Simulation summary

At the r²SCAN with HSE06's shift level, GeSiSe glass (atomic ratio Ge:Si:Se = 28:36:36) (remark: a learned potential made the glass) shows an index of refraction (n) for 1550 nm light of 3.201.
According to r²SCAN with HSE06's shift, GeTe glass (atomic ratio Ge:Te = 33:67) (remark: a learned potential made the glass) has an index of refraction (n) for 1550 nm light of 4.519.
According to r²SCAN with HSE06's shift, GeAsTeSe glass (atomic ratio Ge:As:Te:Se = 41:20:31:8) (remark: a learned potential made the glass) has an index of refraction (n) for 1550 nm light of 4.342.
According to r²SCAN with HSE06's shift, GeAsSeS glass (atomic ratio Ge:As:Se:S = 20:31:29:20) (remark: a learned potential made the glass) has an index of refraction (n) for 1550 nm light of 2.774.
At the r²SCAN with HSE06's shift level, SbS glass (atomic ratio Sb:S = 44:56) (remark: a learned potential made the glass) shows an index of refraction (n) for 1550 nm light of 2.965.
At the r²SCAN with HSE06's shift level, GeAsPSe glass (atomic ratio Ge:As:P:Se = 31:26:12:31) (remark: a learned potential made the glass) shows an index of refraction (n) for 1550 nm light of 3.697.
At the r²SCAN with HSE06's shift level, amorphous Si28Ge5Se67 (remark: a learned potential made the glass) shows an index of refraction (n) for 1550 nm light of 2.169.
At the r²SCAN with HSE06's shift level, AsSbTe glass (atomic ratio As:Sb:Te = 22:38:40) (remark: a learned potential made the glass) shows an index of refraction (n) for 1550 nm light of 5.168.